Crystal; Space group; Functional; Mass per unit volume [g/cm^3]; Mean nearest-neighbour (NN) spacing [Å]; Lattice parameter a [Å]; ⟨d_NN⟩ (Au site, 6-fold coordination) [Å]; expt.
Au; Im-3m; GGA-PBE; 18.21; 2.857; 3.299; 2.857; Au (native gold, Fm-3m): density = 19.3 g/cm³